Calculated properties

ZrHf2Mo (P4/mmm), on the lattice of ZrTi2Mo by HSE06 -> density of states within about 0.2 eV of the Fermi level 1.094 states/eV per atom, mean Fermi velocity 4.596 10⁵ m/s
tetragonal Zn2RhTa (P4mm) by HSE06 -> density of states within about 0.2 eV of the Fermi level 0.187 states/eV per atom, mean Fermi velocity 3.612 10⁵ m/s
tetragonal Ga4V2Zn (I4/mmm) by r2SCAN+rVV10 -> density of states within about 0.2 eV of the Fermi level 0.425 states/eV per atom
NbRhNi (I4mm), on the lattice of NbRhAu by r²SCAN -> density of states within about 0.2 eV of the Fermi level 0.598 states/eV per atom, mean Fermi velocity 3.186 10⁵ m/s, Drude plasma energy (mean over directions) 3.611 eV, Drude plasma energy (in the basal plane) 3.831 eV, Drude plasma energy (along c) 3.127 eV, resistivity times mean free path, ρλ (mean over directions) 15.12 10⁻¹⁶ Ω m²
tetragonal SnMg3S4 (P4/mmm), +3.6% [100]/[001] shear strain by r²SCAN -> density of states within about 0.2 eV of the Fermi level 0.018 states/eV per atom, energy relative to the unstrained cell 3.046 meV/atom, shear stress 1.379 GPa
trigonal CoFe2 (P-3m1), (0001) biaxial strain, ε = +1.5% by HSE06 -> density of states within about 0.2 eV of the Fermi level 0.319 states/eV per atom, spin polarisation near the Fermi level -38.28 %, largest spin moment on one atom 3.153 μB, energy relative to the unstrained cell 6.008 meV/atom, mean in-plane stress, positive in tension 5.301 GPa
tetragonal PtCu2Ni (P4/mmm) by r²SCAN -> density of states within about 0.2 eV of the Fermi level 1.077 states/eV per atom, mean Fermi velocity 3.062 10⁵ m/s, Drude plasma energy (mean over directions) 6.122 eV, Drude plasma energy (in the basal plane) 6.485 eV, Drude plasma energy (along c) 5.322 eV, resistivity times mean free path, ρλ (mean over directions) 7.089 10⁻¹⁶ Ω m²
rhombohedral AgBa2 (R-3m) by PBEsol -> density of states within about 0.2 eV of the Fermi level 1.027 states/eV per atom, mean Fermi velocity 3.542 10⁵ m/s, shear modulus (Hill average) 4.82 GPa, Young's modulus (Hill average) 12.65 GPa, elastic constant C11 20.05 GPa, elastic constant C12 10.35 GPa
HgScAu2Si2 (P-6m2), +1.5% biaxial strain in the (0001) plane by M06-SX -> density of states within about 0.2 eV of the Fermi level 0.232 states/eV per atom
hexagonal Cd5Ba (P6/mmm) by LDA (remark: doubtful) -> density of states within about 0.2 eV of the Fermi level 0.402 states/eV per atom
Ba2Pb2As2O (I4/mmm) by PBEsol -> density of states within about 0.2 eV of the Fermi level 0.156 states/eV per atom, shear modulus (Hill average) 26.34 GPa, Young's modulus (Hill average) 66.83 GPa, elastic constant C11 103.3 GPa, elastic constant C12 27.09 GPa, elastic constant C13 21.09 GPa
tetragonal CuPd (P4/mmm), cell parameters taken from AuCu by HISS+SOC -> density of states within about 0.2 eV of the Fermi level 0.294 states/eV per atom, mean Fermi velocity 9.957 10⁵ m/s
tetragonal AgPtSc2 (P4/mmm) by LDA (remark: doubtful) -> density of states within about 0.2 eV of the Fermi level 0.758 states/eV per atom
tetragonal BiLiCa (I4/mmm) by HSE06 -> density of states within about 0.2 eV of the Fermi level 0.176 states/eV per atom
tetragonal Ti2ZrHfN4 (I4/mmm) by LDA -> density of states within about 0.2 eV of the Fermi level 0.399 states/eV per atom
rhombohedral HgO (R3m), cell parameters taken from CdO by vdW-DF2 -> density of states within about 0.2 eV of the Fermi level 0.119 states/eV per atom
Nb2Re3 (C2/m) by BLYP -> density of states within about 0.2 eV of the Fermi level 0.858 states/eV per atom
orthorhombic Si4CGe3 (Amm2), at 12 GPa by LDA -> density of states within about 0.2 eV of the Fermi level 0.077 states/eV per atom
beta-Ti3Au (Pm-3n) by WC -> density of states within about 0.2 eV of the Fermi level 0.986 states/eV per atom
Nb3B4 (Immm), +3% shear strain between [010] and [001] by r2SCAN+SOC -> density of states within about 0.2 eV of the Fermi level 0.286 states/eV per atom, energy relative to the unstrained cell 7.042 meV/atom, shear stress 7.182 GPa
hexagonal PtCaP (P63/mmc) by HSE06 -> density of states within about 0.2 eV of the Fermi level 0.420 states/eV per atom, shear modulus (Hill average) 34.78 GPa, Young's modulus (Hill average) 93.47 GPa, elastic constant C11 197.4 GPa, elastic constant C12 144.1 GPa, elastic constant C13 48.64 GPa
TiAl3 (Pmmm), on the lattice of NiAl3 by HISS -> density of states within about 0.2 eV of the Fermi level 0.359 states/eV per atom, mean Fermi velocity 4.506 10⁵ m/s
hexagonal Cu3Nb (P63/mmc) by WC -> density of states within about 0.2 eV of the Fermi level 0.948 states/eV per atom
CuSi (Immm), at 7.5 GPa by r2SCAN+rVV10 -> density of states within about 0.2 eV of the Fermi level 0.230 states/eV per atom